Computed values

r2SCAN+rVV10 predicts that C13H12Br2N4OZn (P-1, triclinic) has a valence-band separation E_v1 − E_v2 of 0.02 eV.